Compound  System  Functional  Remark  Result
borophosphosilicate glass with three B and two P to 14 Si (modelled as Si28B6P4O75)  reaction P=O + H2O → P(OH)-OH of one molecule with one P=O bond, at one 1.45 Å bond picked as typical, with the attacked P bonded to O at 1.45, O at 1.57, O at 1.57 and O at 1.58 Å, and the double bond's O to P at 1.45 Å, the 1st of 2 such  r2SCAN+rVV10  this method missed its lab check on reaction energies; the glass is a bond-switching model  Gibbs free energy of reaction at 25 °C with each gas at 1 bar 0.54 eV; Gibbs free energy of reaction at 400 °C with each gas at 1 bar 1.19 eV; Gibbs free energy of reaction at 900 °C with each gas at 1 bar 2.03 eV
gas-phase dissociation MoO2Cl(OtBu) → MoOCl(OtBu) + O  -  B2GP-PLYP-D3(BJ)//ωB97X-D3(BJ)  not checked against measurements  BDE(0 K) 6.68 eV
periclase (magnesium monoxide)  (V$_\text{O}$ + B$_\text{Mg}$) complex, charge +3, Cs symmetry, local vibrational mode: the 2nd highest of 4  DFT-r2SCAN  its lab check passed, but had no case like this  ¹¹B→¹⁰B isotope shift of the harmonic frequency for the defect's B atom 41.1 cm⁻¹
the gas-phase reaction W(OEt)6 + NH3 → W(NH2)(OEt)5 + EtOH  -  r2SCAN-D4//PBE0-D3(BJ)  not checked against measurements  ΔH$_{rxn}$ at 298 K 53.1 kJ/mol
HOSO$_{3}$⁺ + H + 2e⁻ channel in electron ionization of gaseous H$_{2}$SO$_{4}$  parent molecule: sulfuric acid  PBE0-D3(BJ)//ωB97X-D3(BJ)  not checked against measurements  E$_{th}$ (thermochemical, 0 K) 16.37 eV
amorphous SiO$_{2}$ with 4.1 OH/nm²  reaction O-H* + (O)2Zr(NMe2)2* → (O)3Zr(NMe2)* + HNMe2 (later ligand exchange; following O-H* + Zr(NMe2)4 → O-Zr(NMe2)3* + HNMe2 and then O-H* + O-Zr(NMe2)3* → (O)2Zr(NMe2)2* + HNMe2; the grafted Zr is bonded to two O of the surface), 1.45 nm² simulation cell  RPBE//r2SCAN+rVV10  not checked against measurements; may be largely strain; one patch of a glass that a learned potential made  reaction energy with products at infinite separation -0.17 eV; energy of reaction to the adsorbed products (desorption not included) -0.45 eV; desorption energy of the volatile product 0.28 eV
isolated slab with 6 metal-atom layers built from bulk ferroelectric Pca21 HfO$_{2}$ in the (001) orientation  ε$_{biaxial}$ = -3%, bare slab, polar axis ∥ [001], +/− faces defined by as-cut P  r2SCAN+rVV10  not checked against measurements; the film left that phase as it relaxed, and what it became depends on the search  avg. O bond length (O CN = 2, positive polar face) 2.00 angstrom; average Bader charge of 2-fold coordinated O on the positive polar surface -1.27 e; avg. O bond length (O CN = 3, positive polar face) 2.05 angstrom; average Bader charge of 3-fold coordinated O on the positive polar surface -1.29 e; avg. O bond length (O CN = 4, positive polar face) 2.21 angstrom; average Bader charge of 4-fold coordinated O on the positive polar surface -1.33 e
InGaZnO$_{4}$ in the amorphous phase  O atom (bonded to 2 In, 1 Ga and 1 Zn; 2.74 Å from the defect) at interstitial H (charge -1; as H on metal; nearest metals In at 1.9 Å, In at 1.9 Å, Ga at 2.8 Å, Ga at 2.8 Å and Zn at 3.2 Å)  DFT-r2SCAN  such values missed their lab check; a learned potential made the glass; usually not the lowest form at this charge; includes a lasting rearrangement of the glass  oxygen-17 quadrupolar coupling C_Q -2.37 MHz; asymmetry η$_{Q}$ of the quadrupole coupling tensor 0.17
L12 Al$_{3}$Li  -  RPBE  not checked against measurements  Sharvin conductance per unit area through the (001) plane 0.913 ×10¹⁵ S/m²; Sharvin conductance per unit area through the (110) plane 0.925 ×10¹⁵ S/m²; Sharvin conductance per unit area through the (111) plane 0.899 ×10¹⁵ S/m²; orientation-averaged ballistic conductance per unit area 0.918 ×10¹⁵ S/m²
bare copper(111)  MoO2Cl2 adsorbed on a full inhibitor layer of acetic acid (bound by AcOH → C2H3O2* + ½ H2; 6.7 per nm²), 1.48 nm² periodic slab model  transition-state theory on optB88-vdW//r2SCAN+rVV10  not checked against measurements; with estimated vibrations  log10[k$_{des}$,mol (s⁻¹)] at 250 °C 12.3
a-InGaZnO (In:Ga:Zn = 1:3:6)  O atom (bonded to 2 Ga and 1 Zn; 3.04 Å from the defect) at an O vacancy holding two H (charge 0; as two H on metals; the missing O was bonded to 1 Ga and 3 Zn; nearest metals Ga at 1.9 Å, Zn at 2.0 Å, Zn at 2.0 Å, Zn at 2.3 Å and Ga at 3.4 Å)  HSE06 on r2SCAN geometries  such values missed their lab check; a learned potential made the glass  oxygen-17 quadrupolar coupling C_Q 4.90 MHz
diffusion of the Al self-interstitial along the coincidence interface of NiAl(110) with two sheets of graphene  matched at 9:20 surface cells, rotated by 30°, graphene strained by 0.8% and -1.2%  RPBE+D4  the same calculation in r2SCAN missed its lab check; an idealized interface; its dispersion energy is unsure; the defect's lowest form includes an antisite, and might come apart  defect segregation energy, E$_{seg}$, from the NiAl bulk to the boundary (negative for attraction) -4.67 eV
the gas-phase reaction Al(N(CH3)2)(C2H5)2 → Al(N(CH3)2)(C2H5)(CH2) + CH3  -  a collision-limit estimate on ωB97M(2)//PBE0-D3(BJ) with Lindemann falloff  not checked against measurements  common logarithm of an upper bound to k in s⁻¹ at 300 °C, N$_{2}$ bath gas at 100 Pa -12.8
Cl-substituted Si(100)-(2×1):OH,H (3.4 Cl/nm² replacing OH, originally one OH and one H per dimer with every OH on the same side of the row)  recoil ejection of Cl from the surface, outward normal impulse on an outermost chlorine atom bound to 1 surface silicon atom, recoil energy 5.035 eV, one trajectory in a 1.18 nm² simulation cell at 0 K  r2SCAN molecular dynamics  -  local magnetic moment in the atomic spheres of the Cl at 10.18 fs 0.00 μB; local magnetic moment in the atomic spheres of the Cl at 22.53 fs 0.00 μB; local magnetic moment in the atomic spheres of the Cl at 37.93 fs 0.00 μB; local magnetic moment in the atomic spheres of the Cl at 55.53 fs 0.36 μB; local magnetic moment in the atomic spheres of the Cl at 79.73 fs 0.47 μB; local magnetic moment in the atomic spheres of the Cl at 108.33 fs 0.50 μB
second transition state in the aqueous cleavage of the Si-N bond of Si(OH)3-NH2 (a cluster model of silicon nitride) by F⁻  1 further explicit water, etchant at 1 mol/L, associative path; at this point: H transfer  B3LYP-D4/C-PCM  -  interatomic distance r(Si-N) for the bond to the departing group 1.885 angstrom; imaginary frequency magnitude 1048 cm⁻¹
WBr4(a) → WBr3(a) + Br(a) on the Si-terminated (112) face of the tetragonal polymorph of WSi2  -  harmonic transition-state theory on optB88-vdW//rev-vdW-DF2  the same calculation in rev-vdW-DF2 missed its lab check on barriers; the surface itself rearranges; the saddle has no imaginary mode on a rigid slab; the saddle is mainly another motion than the bond's breaking; further bonds break past the saddle  base-10 logarithm of the forward reaction rate constant in s⁻¹ at 200 °C 11.9; base-10 logarithm of the forward reaction rate constant in s⁻¹ at 300 °C 12.0; base-10 logarithm of the forward reaction rate constant in s⁻¹ at 400 °C 12.1